Simulation summary

With rev-vdW-DF2, we obtain for Co(CO)3(NO) on Co/Si-terminated CoSi(100) with 12.8 preadsorbed H atoms/nm² (surface cell area 1.17 nm²) (remark: the layer rearranges into a higher form than its reference, and a lower one may exist; an adsorbed state may be short-lived; it may split as it lands) a shortest O-Co distance (adsorbate O, surface Co) of 2.10 Å, a largest Co-C bond length inside the adsorbate of 2.06 Å, a largest C-O bond length inside the adsorbate of 1.18 Å, a cobalt–nitrogen bond length in the adsorbate of 1.98 Å and a nitrogen–oxygen bond length in the adsorbate of 1.50 Å.